With r2SCAN meta-GGA, we obtain for ScHfN (No. 187) (at a pressure of 10 GPa) a V/N of 14.5 Å^3/atom.
Calculations on Pb<sub>4</sub>ZnSe<sub>3</sub>Te<sub>2</sub> (No. 166) with PBE0 yield a V/N of 29.0 Å^3/atom.
With r2SCAN meta-GGA, we obtain for WMo11 (Immm) a V/N of 15.7 Å^3/atom.
With r2SCAN+rVV10, we obtain for Ga<sub>2</sub>B<sub>2</sub>N<sub>3</sub>As (No. 156) (at a pressure of 2 GPa) a V/N of 12.0 Å^3/atom.